Simulation summary

When InGeP [Pmn21] is calculated with DFT (r2SCAN), the optical dielectric constant calculated with r2SCAN is 12.18.
When Rh2ZnSe4 [Fd-3m, #227] (temperature: 300) is calculated with derived from AMSET without the carriers' screening of phonons (r²SCAN's bands fitted to HSE06's, with spin-orbit coupling), and from the phonons' Boltzmann equation (r²SCAN+rVV10), the ZT_max (n-type, T = 600 K, κph scaled from 300 K) is 0.79.